Calculated properties

Q: What does DFT (LDA) give for CCrNW in I-4m2, #119 (at 2 gigapascals)?
A: The DOS near E_F (about ±0.2 eV) is 0.676 states/eV per atom, the spin polarization ratio near the Fermi energy is 14.24 % and the highest spin moment of any atom is 1.633 μB.

Q: What does DFT-PBEsol give for MoSSe in P63mc, #186 (remark: doubtful: it includes the strain energy of another functional's geometry)?
A: The E_form is -0.81 eV/atom.

Task: estimate the GFN1-xTB (tight binding) result for ordered Si0.5Ge0.5 in Pmm2, #25.
Answer: minimum optical phonon frequency ω_min at the Γ point (imaginary modes negative) 76.12 cm-1

Task: estimate the MACE-MPA-0 (machine-learned potential) result for TaNbN2 in P3m1.
Answer: VRH shear modulus G 42.79 GPa, E_Hill 120.8 GPa, C11 280.6 GPa, C12 198.6 GPa, C13 195.7 GPa and C33 301.9 GPa

Q: What does MACE-MPA-0 (machine-learned potential) give for O4VW in Cmmm, #65 (biaxially strained by -1% in the (010) plane) (remark: doubtful: it relaxed to a cell whose proportions differ from the given one's by over 8%)?
A: The total energy per atom referenced to zero strain is 3.223 meV/atom and the mean in-plane stress (negative in compression) is -4.544 GPa.

Q: What does WC give for C3NTi4 in R-3m, #166 (remark: doubtful: it includes the strain energy of another functional's geometry)?
A: The E_form is -1.30 eV/atom.

Task: estimate the PET-OMat-S (machine-learned potential) result for C2Ge4Si5Sn in Cm, #8.
Answer: E_form 0.23 eV/atom

Q: What does SevenNet-0 (machine-learned potential) give for tungsten(VI) sulfide in Pm-3m, #221 (biaxially strained by +3% in the (001) plane)?
A: The minimum optical phonon frequency ω_min at the Γ point (imaginary modes negative) is -235.0 cm-1.

Q: What does rev-vdW-DF2 give for WVSeTe3 in P3m1 (+2.4% biaxial strain in the (0001) plane, other dimensions held)?
A: The net magnetic moment μ is 0.15 Bohr magnetons per atom.

Task: estimate the DFT-r2SCAN result for InN5Sc3Y in Cm, #8 (+3.6% [010] uniaxial strain).
Answer: theoretical band-gap energy 1.03 eV

Task: estimate the DFT-PBE result for BCu3V3 in Fd-3m, #227.
Answer: net magnetic moment μ 0.00 Bohr magnetons per atom

Task: estimate the HSE06@PBE result for indium monochloride in Cmcm, #63 (-2.4% [010] uniaxial strain).
Answer: theoretical band-gap energy 1.16 eV